Formula, Symmetry, expt., Functional, Remark, E_form [eV/atom]
AgWO₃, #221, -, PBE, -, -1.49
HfSi₅C₆, #156, -, PBEsol, -, -0.16
ScAu₂FeO₄, #12, -, PBEsol, doubtful: it includes the strain energy of another functional's geometry, -1.47
AgAu₃O₂, #166, -, r²SCAN+rVV10, -, -0.04
Pt₂InBi, #31, -, rev-vdW-DF2, -, -0.20
Bi₂FeAlO₆, #123, -, r2SCAN, doubtful, -1.69
Mg2CdZnO4, Cm, -, PBEsol, doubtful: it includes the strain energy of another functional's geometry, -1.96
Ca₄Mn₆MoO₁₆, #42, -, PBE+U, -, -2.35
ordered Hf₀.₂Zr₀.₈N, #71, -, PBEsol, -, -1.97
ordered W₀.₂₅Mo₀.₇₅N, #164, -, LDA, -, -0.78
VAg₄Cd, #36, -, PBE, -, 0.27
WPdGe2, P21, -, PBE, -, -0.08
CuS, Fm-3m, "CuS (hexagonal, P63/mmc): formation enthalpy -53 kJ/mol", MACE-MPA-0 (machine-learned potential), doubtful: it includes the strain energy of another functional's geometry, -0.04
PtNi3Si4, R3, -, r2SCAN, doubtful: it includes the strain energy of another functional's geometry, -0.32
AgZn, R-3m, AgZn (phase not stated): formation enthalpy -14.2 kJ/mol (298 K), MACE-MPA-0 (machine-learned potential), -, -0.04
PbZrO3, Pnma, -, PBE, -, -2.48